When C on N's site next to Si on Al's site in wurtzite AlN (P63mc) (charge +1, spin 1/2, about Cs symmetry, nucleus: Al with 4 N at 1.88 to 1.94 Å, 2.95 Å from the atom with the most spin) is calculated with PBEsol on HSE06 geometries (remark: the isotropic part lacks core polarization), the isotropic ²⁷Al HFCC is 9.73 MHz and the b(²⁷Al) = (A_∥ − A_iso)/2 is 0.45 MHz.